thermal ALD of Mo on Mo(110) from MoF6, then HCOOH, doses: 10 Pa for 2 s then 100 Pa for 10 s, with 5 s purges; a mean-field microkinetic model on RPBE//rev-vdW-DF2 (worse than guessing on published processes) (remark: this model missed its lab check; saturation is unsure, as dense layers rebuild the surface; no growth of Mo; that may be false, as this functional puts deposition too far uphill); net Mo loading per cycle at T = 200 °C 0.00 atoms/nm²; net Mo loading per cycle at T = 300 °C 0.00 atoms/nm²